When GdCoGa in Pnma, orthorhombic is calculated with DFT (r2SCAN), the mass per unit volume is 8.60 g/cm³, the energy above the lowest-energy combination of other phases is 117 meV per atom, the crystal binding energy relative to isolated atoms is 4.21 eV atom⁻¹ and the density of states at the Fermi level is 0.64 per eV per atom. We ran r2SCAN+rVV10 on TlCu2InSe4 in I-4 and found that its mass per unit volume is 6.40 g/cm³, its energy above the lowest-energy combination of other phases is 21 meV per atom and its crystal binding energy relative to isolated atoms is 3.42 eV atom⁻¹. When FeV₂O₅ in P1, triclinic is calculated with r2SCAN+U, the mass per unit volume is 4.87 g/cm³. When Nb₄Ni₆Sn₅ in I-4, tetragonal is calculated with DFT (PBE), the mass per unit volume is 8.03 g/cm³, the energy above the lowest-energy combination of other phases is 10 meV per atom, the crystal binding energy relative to isolated atoms is 5.05 eV atom⁻¹ and the density of states at the Fermi level is 0.22 per eV per atom.